Computed values

[optPBE-vdW] RbKMoCl4Br2 (space group C2) (remark: doubtful: it includes the strain energy of another functional's geometry): mixing enthalpy with respect to C2/m K2MoCl4Br2 and C2/m Rb2MoCl4Br2 = 1.674 meV per atom